DFT results

## In_i in amorphous W50Si20N30, atom relaxed after insertion at the largest voids, unweighted mean over sites
PBEsol on r²SCAN geometries results
remark: the same calculation in r2SCAN missed its lab check; a learned potential made the glass; an estimate, as the glass settled further at some sites; the glass settled further at some sites; other atoms move most in some hops; single hops understate the barrier to diffusion
solution energy at the easiest hop's saddle (against bulk In): 2.98 eV

## La_i in amorphous MoN, atom relaxed after insertion at the largest voids, unweighted mean over sites
PBEsol on r²SCAN geometries results
remark: the same calculation in r2SCAN missed its lab check; a learned potential made the glass; an estimate, as the glass settled further at some sites; some hops end in hardly any well; single hops understate the barrier to diffusion
solution energy at the easiest hop's saddle (against bulk La): 0.33 eV

## Ga_i in amorphous TaN, atom relaxed after insertion at the largest voids, unweighted mean over sites
r2SCAN results
remark: this method missed its lab check; a learned potential made the glass; the glass settled further at some sites; an estimate, as the glass settled further at some sites; single hops understate the barrier to diffusion
solution energy at the easiest hop's saddle (against bulk Ga): 3.08 eV

## Ga_i in amorphous Ni50Ta50, atom relaxed after insertion at the largest voids, unweighted mean over sites
RPBE on r²SCAN geometries results
remark: not checked against measurements; a learned potential made the glass; some hops end in hardly any well
solution energy at the easiest hop's saddle (against bulk Ga): 1.28 eV

## Zn_i in amorphous Ru72B28, atom relaxed after insertion at the largest voids, unweighted mean over sites
r2SCAN results
remark: not checked against measurements; a learned potential made the glass; some hops end in hardly any well
solution energy at the easiest hop's saddle (against bulk Zn): 2.21 eV

## Y_i in amorphous Ta36Si14N50, atom relaxed after insertion at the largest voids, unweighted mean over sites
RPBE on r²SCAN geometries results
remark: the same calculation in r2SCAN missed its lab check; a learned potential made the glass; the glass settled further at some sites; other atoms move most in some hops; an estimate, as the glass settled further at some sites; single hops understate the barrier to diffusion
solution energy at the easiest hop's saddle (against bulk Y): 0.75 eV

## B_i in amorphous Ta2N, atom relaxed after insertion at the largest voids, unweighted mean over sites
RPBE on r²SCAN geometries results
remark: the same calculation in r2SCAN missed its lab check; a learned potential made the glass; some hops end in hardly any well; an estimate, as the glass settled further at some sites; single hops understate the barrier to diffusion
solution energy at the easiest hop's saddle (against bulk B): 0.80 eV

## an extra Ni atom in amorphous Ni50Ta50, relaxed from the largest voids, mean over sites
PBEsol on r²SCAN geometries results
remark: not checked against measurements; a learned potential made the glass; other atoms move most in some hops
solution energy at the easiest hop's saddle (against bulk Ni): 1.25 eV